DFT results

- the reaction CH3CH2CHC* → CH3CHCHC* + H* on Si-terminated CoSi2(111): optB88-vdW//rev-vdW-DF2 (remark: the same calculation in rev-vdW-DF2 missed its lab check) activation barrier from the adsorbed reactant 1.01 eV
- elementary step COH* + * → OH* + C* on Rh(111): optB88-vdW//rev-vdW-DF2 (remark: the same calculation in rev-vdW-DF2 missed its lab check) activation barrier from the adsorbed reactant 1.69 eV
- elementary step SiN(CH3)2* → N(CH3)2* + Si* on the Si-terminated (111) surface of NiSi2: optB88-vdW//rev-vdW-DF2 (remark: the same calculation in rev-vdW-DF2 missed its lab check) activation barrier from the adsorbed reactant 0.57 eV
- the reaction SiH2F2* → SiHF2* + H* on Ru/Si-terminated CsCl-type RuSi(110): r2SCAN+rVV10//rev-vdW-DF2 (remark: the same calculation in rev-vdW-DF2 missed its lab check; it probably has a faster way to split) activation barrier from the adsorbed reactant 0.47 eV, energy of the transition state relative to the gas-phase reactant -1.41 eV
- splitting of chemisorbed CH3N(CH2)CH3 into adsorbed CH3N(CH)CH3 and a hydrogen adatom on Al-terminated Al3Ti(110): rev-vdW-DF2 (remark: this method missed its lab check) activation barrier from the adsorbed reactant 0.97 eV
- CH2N* → HCN* + H* on the Si-terminated (10-11) surface of hexagonal MoSi2: r2SCAN+rVV10//rev-vdW-DF2 (remark: the same calculation in rev-vdW-DF2 missed its lab check) activation barrier from the adsorbed reactant 0.82 eV
- formation of CH* and an adsorbed hydrogen atom from CH2* on silicon-terminated C49-type TiSi2(021) (Miller indices for a < c < b): r2SCAN+rVV10//rev-vdW-DF2 (remark: the same calculation in rev-vdW-DF2 missed its lab check) activation barrier from the adsorbed reactant 0.84 eV
- the reaction CH3CHO* → CH3CO* + H* on Ru(0001): optB88-vdW//rev-vdW-DF2 (remark: the same calculation in rev-vdW-DF2 missed its lab check) activation barrier from the adsorbed reactant 0.15 eV, energy of the transition state relative to the gas-phase reactant -1.07 eV